Computed values

Calculations on VMnTlF$_6$ in C2 with r2SCAN+U yield a 3d orbital population per V atom (occupied states) of 2.9, a centroid of the occupied V 3d PDOS (E$_{VBM}$ = 0) of -2.37 eV, a 2p orbital population per F atom (occupied states) of 5.7 and a centroid of the occupied F 2p PDOS (E$_{VBM}$ = 0) of -4.88 eV.
Calculations on C24H26N4Ni2O16 in P-1 with r2SCAN+rVV10 yield a 2p orbital population per N atom (occupied states) of 3.0, a centroid of the occupied N 2p PDOS (E$_{VBM}$ = 0) of -6.13 eV, a 1s orbital population per H atom (occupied states) of 0.5, a centroid of the occupied H 1s PDOS (E$_{VBM}$ = 0) of -6.91 eV, a 3d orbital population per Ni atom (occupied states) of 8.2 and a centroid of the occupied Ni 3d PDOS (E$_{VBM}$ = 0) of -1.68 eV.
With r2SCAN+rVV10, we obtain for Si$_3$PH$_9$ in P2$_1$/c a 3p orbital population per Si atom (occupied states) of 2.5, a centroid of the occupied Si 3p PDOS (E$_{VBM}$ = 0) of -2.87 eV, a 3p orbital population per P atom (occupied states) of 3.7, a centroid of the occupied P 3p PDOS (E$_{VBM}$ = 0) of -1.67 eV, a 1s orbital population per H atom (occupied states) of 1.1 and a centroid of the occupied H 1s PDOS (E$_{VBM}$ = 0) of -3.65 eV.
Calculations on Ga$_4$PdRhSc$_2$ in Amm2 with r²SCAN yield a 3d orbital population per Sc atom (occupied states) of 1.8, a centroid of the occupied Sc 3d PDOS (E$_F$ = 0) of -1.97 eV, a 4d orbital population per Rh atom (occupied states) of 8.4, a centroid of the occupied Rh 4d PDOS (E$_F$ = 0) of -2.60 eV, a 4d orbital population per Pd atom (occupied states) of 9.2 and a centroid of the occupied Pd 4d PDOS (E$_F$ = 0) of -3.82 eV.
With r²SCAN, we obtain for FePt5P in P4/mmm a 3d orbital population per Fe atom (occupied states) of 6.3, a centroid of the occupied Fe 3d PDOS (E$_F$ = 0) of -4.70 eV, a 5d orbital population per Pt atom (occupied states) of 9.0, a centroid of the occupied Pt 5d PDOS (E$_F$ = 0) of -3.96 eV, a 3p orbital population per P atom (occupied states) of 3.5 and a centroid of the occupied P 3p PDOS (E$_F$ = 0) of -6.60 eV.
With r2SCAN+rVV10, we obtain for C12H16N2O4 in P-1 a 2p orbital population per C atom (occupied states) of 2.7, a centroid of the occupied C 2p PDOS (E$_{VBM}$ = 0) of -5.56 eV, a 1s orbital population per H atom (occupied states) of 0.7, a centroid of the occupied H 1s PDOS (E$_{VBM}$ = 0) of -5.78 eV, a 2p orbital population per O atom (occupied states) of 4.3 and a centroid of the occupied O 2p PDOS (E$_{VBM}$ = 0) of -4.42 eV.
With r2SCAN+U, we obtain for VCe$_3$K$_4$O$_8$ in R$\bar{3}$m a 3d orbital population per V atom (occupied states) of 3.4, a centroid of the occupied V 3d PDOS (E$_F$ = 0) of -1.23 eV, a 2p orbital population per O atom (occupied states) of 4.9 and a centroid of the occupied O 2p PDOS (E$_F$ = 0) of -3.78 eV.
Calculations on C10H9NO6 in P-1 with r2SCAN+rVV10 yield a 2p orbital population per N atom (occupied states) of 2.0 and a centroid of the occupied N 2p PDOS (E$_{VBM}$ = 0) of -7.08 eV.